formula & symmetry & case & method & result \\
\hline
cubic C$_4$SiTa$_3$ & P$\bar{4}$3m & +3% uniaxial strain parallel to [001] & DFT (r2SCAN) & theoretical density 9.668 g/cc; nearest-neighbor distance averaged over all atoms 1.991 angstrom; shortest Ta–neighbor distance in the first coordination shell 2.094 angstrom; longest Ta bond length in the first coordination shell 2.098 angstrom; ⟨ε$_⊥$⟩ -1.056 % \\
VFeSi & F-43m & - & DFT (PBEsol) & theoretical density 5.669 g/cc; nearest-neighbor distance averaged over all atoms 2.341 angstrom; lattice parameter along the a axis 5.406 angstrom; Fe-site bond length averaged over the 8 nearest neighbours 2.341 angstrom \\
orthorhombic AlAsGaSb & Pmm2 & - & DFT (PBEsol) & theoretical density 4.718 g/cc; nearest-neighbor distance averaged over all atoms 2.526 angstrom; lattice parameter along the a axis 4.179 angstrom; unit cell dimension b 4.179 angstrom; lattice parameter c 5.913 angstrom; As-site bond length averaged over the 4 nearest neighbours 2.498 angstrom \\
tetragonal Se$_3$W & P$\bar{4}$2$_1$m & - & PBE+D3(BJ) & theoretical density 5.937 g/cc; nearest-neighbor distance averaged over all atoms 2.366 angstrom; lattice parameter along the a axis 9.747 angstrom; lattice parameter c 4.954 angstrom; closest interatomic contact involving tungsten 2.358 angstrom \\
hexagonal CHfTaW & P$\bar{6}$m2 & - & DFT (r2SCAN) & theoretical density 15.12 g/cc; nearest-neighbor distance averaged over all atoms 2.379 angstrom; lattice parameter along the a axis 3.062 angstrom; lattice parameter c 15.01 angstrom; Ta-site bond length averaged over the 12 nearest neighbours 3.052 angstrom \\
dolomite-type B$_2$BaO$_6$Sn & - & - & DFT (PBEsol) & theoretical density 4.817 g/cc; nearest-neighbor distance averaged over all atoms 1.581 angstrom; lattice parameter along the a axis 5.031 angstrom; lattice parameter c 17.63 angstrom; Sn-site bond length averaged over the 6 nearest neighbours 2.055 angstrom \\
monoclinic CHfN$_2$Nb$_2$ & C2 & - & DFT (PBEsol) & theoretical density 10.16 g/cc; nearest-neighbor distance averaged over all atoms 2.194 angstrom \\
monoclinic Al$_6$As$_2$PSb$_3$ & Pm & - & DFT (PBEsol) & theoretical density 3.856 g/cc; nearest-neighbor distance averaged over all atoms 2.485 angstrom; lattice parameter along the a axis 7.197 angstrom; unit cell dimension b 4.159 angstrom; lattice parameter c 10.18 angstrom; angle between the a and c axes of the conventional cell 90.06 deg \\